DFT results

Within r²SCAN+rVV10, HfBi$_{2}$O$_{4}$Se [P4/nbm, no. 125] is found to have a density of 9.96 g/cm³ and a cohesive energy of 5.32 eV/atom.
FeCsSiO$_{4}$ [P6$_{3}$, no. 173] was studied in DFT-PBE, where its density equals 3.75 g/cm³, its energy above competing phases equals -21 meV/atom and its cohesive energy equals 5.33 eV/atom.
EuSiP$_{2}$O$_{8}$ [P$\bar{3}$, no. 147] was studied in DFT-r2SCAN, where its density equals 4.51 g/cm³, its energy above competing phases equals 45 meV/atom and its cohesive energy equals 5.80 eV/atom.
Pt$_{3}$Y$_{4}$Sb$_{4}$ [P$\bar{4}$3m, no. 215] was studied in DFT-PBE, where its density equals 8.52 g/cm³, its energy above competing phases equals 34 meV/atom, its cohesive energy equals 5.19 eV/atom and its states at Fermi level equals 0.124 per eV per atom.
Within DFT-r2SCAN, TaZrN$_{3}$ [R3c, no. 161] is found to have a density of 8.61 g/cm³ and a cohesive energy of 7.08 eV/atom.
RaP$_{2}$F$_{12}$ [P$\bar{1}$, no. 2] was studied in r²SCAN+rVV10, where its density equals 4.33 g/cm³, its energy above competing phases equals -97 meV/atom and its cohesive energy equals 4.47 eV/atom.
Sn$_{5}$Cu$_{4}$K$_{4}$Sb$_{7}$ [P3m1, no. 156] (non-spin-polarized) was studied in DFT-r2SCAN, where its density equals 4.98 g/cm³, its cohesive energy equals 2.89 eV/atom and its states at Fermi level equals 0.189 per eV per atom.
AgMnF4 [#14] was studied in DFT-PBE, where its density equals 4.46 g/cm³, its energy above competing phases equals -1 meV/atom and its cohesive energy equals 3.82 eV/atom.
Within r²SCAN+U, Co$_{2}$ZnO$_{3}$ [Cmc2$_{1}$, no. 36] is found to have a density of 5.37 g/cm³ and an energy above competing phases of 3 meV/atom.
ScCuO$_{3}$ [R$\bar{3}$, no. 148] was studied in DFT-r2SCAN, where its density equals 4.91 g/cm³, its energy above competing phases equals 128 meV/atom and its cohesive energy equals 5.40 eV/atom.
Within rev-vdW-DF2, Pb$_{3}$S$_{2}$I$_{2}$ [C2/m, no. 12] is found to have a density of 6.89 g/cm³ and an energy above competing phases of 9 meV/atom.
TlLi$_{2}$Sb [Fm$\bar{3}$m, no. 225] was studied in DFT-PBE, where its density equals 6.39 g/cm³, its energy above competing phases equals 16 meV/atom and its cohesive energy equals 2.40 eV/atom.